First-principles data

With SevenNet-0 (machine-learned potential), we obtain for neutral Al on the Cu site (site 1 of 2) in orthorhombic Cu3Al5 (space group Pmm2, No. 25) (Cu-rich limit, 32-atom supercell) a formation energy of 0.89 eV. Calculations on neutral Si on the Sn site (4-fold site) in tetragonal Sn2GeSiO8 (space group I-4, No. 82) (pure-element reservoirs, 24-atom supercell) with LDA (remark: doubtful: it includes the strain energy of another functional's geometry) yield a formation energy of -1.18 eV. With PET-MAD-S 1.6 (machine-learned potential), we obtain for a neutral Ru-on-Lu antisite in LuRu2Si2 (space group I4/mmm) (25-atom cell, from the pure elements) a formation energy of 3.91 eV. Calculations on a neutral Si monovacancy (site 3 of 4) in orthorhombic ordered Ge0.375Si0.625 (space group Amm2, No. 38) (+1% biaxial strain in the (100) plane (cubic {110}), 32-atom supercell, Ge-rich conditions) with PBEsol yield a formation energy of 3.02 eV. With PBE, we obtain for neutral Ga on the Al site in monoclinic ordered Ga0.75Al0.25As (space group Cm, No. 8) (pure-element reservoirs, 32-atom supercell) (remark: doubtful) a formation energy of 0.28 eV. With PBE, we obtain for a neutral Al monovacancy (site 1 of 8) in monoclinic ordered AlP0.375As0.625 (space group Cm, No. 8) (pure-element reservoirs, 32-atom supercell) a formation energy of 3.89 eV. Calculations on a neutral La monovacancy in rocksalt lanthanum arsenide (As-rich limit, 54-atom supercell) with PBE (remark: doubtful: it includes the strain energy of another functional's geometry) yield a formation energy of 3.44 eV. Calculations on a neutral In monovacancy in thallium indium disulfide-II (space group R-3m, No. 166) (pure-element reservoirs, 28-atom supercell) with optB86b-vdW (remark: doubtful: it includes the strain energy of another functional's geometry) yield a formation energy of 4.07 eV. Calculations on a neutral Ta monovacancy in orthorhombic TaW (space group Cmmm, No. 65) (W-rich limit, 32-atom supercell) with PBE yield a formation energy of 3.46 eV. With PBE, we obtain for a neutral Sn monovacancy (6-fold site) in hexagonal Pt2Sn3 (space group P63/mmc, No. 194) (Pt-rich limit, 30-atom supercell) (remark: doubtful: it includes the strain energy of another functional's geometry) a formation energy of 0.87 eV. With PET-MAD-S 1.6 (machine-learned potential), we obtain for a neutral Y vacancy in YSe (space group I4/mmm) (under -2% of biaxial strain in the (001) plane, 32-atom cell, Y-rich) a formation energy of 0.44 eV. Calculations on a neutral Mo vacancy in WMoSe4 (space group P-6m2) (under -1.2% of biaxial strain in the (0001) plane, 24-atom cell, from the pure elements) with PBE (remark: doubtful: it includes the strain energy of another functional's geometry) yield a formation energy of 4.82 eV. With r2SCAN+rVV10+SOC, we obtain for neutral Re on the Mo site (site 1 of 3) in trigonal Mo3ReS7Te (space group P3m1, No. 156) (pure-element reservoirs, 36-atom supercell) (remark: doubtful: it includes the strain energy of another functional's geometry) a formation energy of 2.00 eV. Calculations on the neutral C interstitial in AlB2-type yttrium diboride ((0001) biaxial strain ε = -1%, 36-atom cell, Y-rich limit) with LDA (remark: doubtful: it includes the strain energy of another functional's geometry) yield a formation energy of 0.60 eV. With optB86b-vdW, we obtain for neutral Si on the Ge site (site 1 of 2) in monoclinic ordered Ge0.5Si0.5O2 (space group Cc, No. 9) (pure-element reservoirs, 24-atom supercell) (remark: doubtful: it includes the strain energy of another functional's geometry) a formation energy of -3.54 eV. With SevenNet-0 (machine-learned potential), we obtain for a neutral Zr monovacancy in rocksalt zirconium monoarsenide (Zr-rich limit, 32-atom supercell) a formation energy of 1.75 eV. Calculations on a neutral Sb monovacancy (site 1 of 5) in trigonal Ga6AsSb5 (space group P3m1, No. 156) (pure-element reservoirs, 36-atom supercell) with SevenNet-0+D3(BJ) (machine-learned potential) yield a formation energy of 1.93 eV. With r2SCAN, we obtain for a neutral Ge vacancy (site 1 of 2) in Ge3N4 (space group P31c) (28-atom cell, N-rich) a formation energy of 9.04 eV. With PBE+D4, we obtain for a neutral Li vacancy (11-fold site) in Li3Bi (space group P63/mmc) (24-atom cell, Li-rich) (remark: doubtful: it includes the strain energy of another functional's geometry) a formation energy of 1.36 eV. With PBE+D3(BJ), we obtain for the neutral Li interstitial in 1T-titanium diselenide (space group P-3m1, No. 164) (Ti-rich limit, 27-atom supercell) a formation energy of -1.73 eV. Calculations on a neutral Cd monovacancy in orthorhombic ordered Cd0.5Zn0.5Se (space group Pmc21, No. 26) (pure-element reservoirs, 32-atom supercell) with revPBE (remark: doubtful: it includes the strain energy of another functional's geometry) yield a formation energy of 3.08 eV. With PBE, we obtain for neutral Ru on the W site in orthorhombic ordered W0.5Mo0.5Ru3 (space group Amm2, No. 38) (biaxially strained by -4.5% in the (11-20) plane, supercell of 32 atoms, pure-element chemical potentials) a formation energy of -0.08 eV. Calculations on a neutral Te monovacancy in rocksalt indium monotelluride (In-rich limit, 32-atom supercell) with PBEsol yield a formation energy of 0.90 eV. Calculations on neutral Bi on the Te site in rhombohedral Bi4Te2Se (space group R-3m, No. 166) (pure-element reservoirs, 28-atom supercell) with r2SCAN (remark: doubtful: it includes the strain energy of another functional's geometry) yield a formation energy of 0.71 eV.